Simulation summary

r2SCAN+rVV10 run on atomic N on α-cristobalite SiO₂(101) modified with 4.9 NH₂ nm⁻², adsorbate density 0.61 nm^-2 (remark: the surface is metastable, as it has a lower form; at best metastable, as a reacted form is lower in r2SCAN+rVV10) finished: shortest bond from adsorbed N to substrate N = 1.43 angstrom, shortest H···N hydrogen-bond distance (surface N-H donor) = 1.79 angstrom